{"compound": "monoclinic zirconia", "system": "N–Ge defect pair (N_{O}–Ge_{Zr}), charge +3, at a 3-fold site of O, C1 symmetry, atom: the defect's N, with 2 O, 1 Ge and 1 Zr as neighbours", "method": "r2SCAN", "single-atom (Einstein) wavenumber (stiffest axis, with all other atoms held) [cm-1]": 827, "single-atom (Einstein) wavenumber (middle axis, with all other atoms held) [cm-1]": 654, "single-atom (Einstein) wavenumber (softest axis, with all other atoms held) [cm-1]": 578}